DFT results

- Mg3Te2I2 (space group P-3m1): r2SCAN+rVV10 bulk elastic modulus 27 GPa
- Pd2Ag3Zn (space group P4/mmm): DFT-r2SCAN V/N 15.8 Å³/atom